Calculated properties

Task: estimate the r²SCAN result for iron replacing cobalt (FeCo) in Al₅CoY (No. 123) (Fe doping level: 16.7%).
Answer: unit-cell parameter a 4.182 Å, lattice parameter c 6.838 Å, average distance from the dopant site to its 8 nearest neighbors 2.443 Å and volume change per atom 0.138 %

Q: What does r²SCAN give for silver replacing iridium (AgIr) (site 3 of 3) in Ir₃Ru₃W₂ (No. 6) (substituted fraction x = 1/12)?
A: The unit-cell parameter a is 5.469 Å, the b lattice parameter is 4.377 Å, the lattice parameter c is 5.486 Å, the average distance from the dopant site to its 12 nearest neighbors is 2.756 Å and the volume change per atom is 0.474 %.

Task: estimate the r²SCAN result for nitrogen replacing carbon (NC) (next to 3 Si) in SnSi₆C₇ (No. 146) (N doping level: 7.14%).
Answer: unit-cell parameter a 8.290 Å, lattice parameter c 7.705 Å, average distance from the dopant site to its 3 nearest neighbors 1.868 Å and volume change per atom -0.848 %

Task: estimate the GGA-PBEsol result for Pd substituting for Co in PuCo2Si2 (Fmmm) (1 in 12).
Answer: unit-cell parameter a 5.406 Å, b lattice parameter 5.417 Å, lattice parameter c 9.808 Å, average distance from the dopant site to its 4 nearest neighbors 2.371 Å and volume change per atom 1.365 %

Q: What does GGA-PBEsol give for scandium replacing zirconium (ScZr) in TiZrBa₂O₆ (No. 225) (substituted fraction x = 1/4)?
A: The unit-cell parameter a is 8.138 Å, the average distance from the dopant site to its 6 nearest neighbors is 2.112 Å and the volume change per atom is -0.158 %.

Task: estimate the r²SCAN result for Al₂ZrSi (No. 139).
Answer: unit-cell parameter a 3.840 Å, lattice parameter c 9.029 Å, theoretical density 4.323 g/cm3, mean nearest-neighbour distance 2.715 Å and min. internuclear distance 2.715 Å

In the lab, Hf2Be17 (R-3m) shows a = 7.499 Å (Th2Zn17 type).
Task: estimate the r²SCAN result for Hf₂Be₁₇ (No. 166).
Answer: unit-cell parameter a 7.468 Å and lattice parameter c 10.89 Å

Task: estimate the r²SCAN result for W substituting for Co in VCo3 (Pm-3m) (1 in 24).
Answer: unit-cell parameter a 3.501 Å, average distance from the dopant site to its 12 nearest neighbors 2.537 Å and volume change per atom 2.206 %

Q: What does GGA-PBEsol give for a (110) thin film of IrSr₂ (thickness t ≈ 8 Å)?
A: The unit-cell parameter a is 5.039 Å, the b lattice parameter is 7.127 Å, the mean nearest-neighbour distance is 3.021 Å and the distance between the outermost atomic planes is 5.125 Å.

In the lab, ScTe (P63/mmc) shows a = 4.12, c = 6.748 Å (NiAs type).
Task: estimate the GGA-PBEsol result for NiAs-type ScTe.
Answer: unit-cell parameter a 4.029 Å and lattice parameter c 6.980 Å

Q: What does r²SCAN give for vanadium replacing tungsten in hR24-WB₃ (V doping level: 12.5%)?
A: The unit-cell parameter a is 5.187 Å, the lattice parameter c is 9.333 Å, the average distance from the dopant site to its 12 nearest neighbors is 2.298 Å and the volume change per atom is -0.869 %.

Q: What does r²SCAN give for zinc replacing aluminum (ZnAl) in AlCsF₄ (No. 189) (substituted fraction x = 1/6)?
A: The unit-cell parameter a is 9.455 Å, the lattice parameter c is 3.775 Å, the average distance from the dopant site to its 6 nearest neighbors is 1.926 Å and the volume change per atom is 1.109 %.

Q: What does GGA-PBEsol give for Zn₄HgSe₄Te (No. 8)?
A: The unit-cell parameter a is 7.086 Å, the b lattice parameter is 4.094 Å, the lattice parameter c is 17.15 Å, the theoretical density is 6.104 g/cm3, the mean nearest-neighbour distance is 2.485 Å and the mean Se–neighbor distance (4 nearest neighbors) is 2.482 Å.

Experiment gives RuB (P-6m2) a = 2.852, c = 2.855 Å (WC type).
Task: estimate the r²SCAN result for WC-type RuB.
Answer: unit-cell parameter a 2.857 Å, lattice parameter c 2.844 Å, theoretical density 9.239 g/cm3, mean nearest-neighbour distance 2.178 Å and mean Ru–neighbor distance (6 nearest neighbors) 2.178 Å

Q: What does r²SCAN give for In₆P₅As (No. 6)?
A: The unit-cell parameter a is 7.272 Å, the b lattice parameter is 4.202 Å and the lattice parameter c is 10.29 Å.

Task: estimate the r²SCAN result for indium replacing tin (InSn) (site 5 of 6) in Sn₃Ge₃Si (No. 8) (substituted fraction x = 1/18).
Answer: unit-cell parameter a 7.357 Å, b lattice parameter 4.245 Å, lattice parameter c 24.69 Å, average distance from the dopant site to its 4 nearest neighbors 2.646 Å and volume change per atom -0.208 %